crystal; system; method; remark; result
α-cristobalite SiO₂ cut along the (101) plane and hydroxylated to 4.9 Q³ Si–OH groups per nm²; "etch step (*O)SiF3 + HCl(g) + NH3(g) → *OH + NH3(g) + SiClF3(g) (HCl breaking the last Si-O back bond, with NH3 as the proton's relay; once the site has reacted with 2 HF), simulation cell of 1.63 nm²"; r2SCAN+rVV10; "not checked against measurements; a proton is already shared or passed in the adsorbed state"; ΔE_ads of the co-adsorbed reactant pair (negative if favorable) -2.05 eV
GaF3(01-12) at its sixfold site; ligand transfer F* + TiCl4 → Cl* + TiFCl3, which hands Cl to a top Ga atom (originally bonded to 6 F), 2.01 nm² cell; r2SCAN+rVV10; not checked against measurements; "pre-reaction adsorption energy, negative for a bound state -1.68 eV; ΔE (separated reactants → separated products) -0.27 eV; final-state energy before desorption, relative to the separated reactants -0.90 eV; product desorption energy 0.64 eV; net reaction energy including product desorption, relative to the separated reactants, for the lowest-energy surface form found -0.43 eV"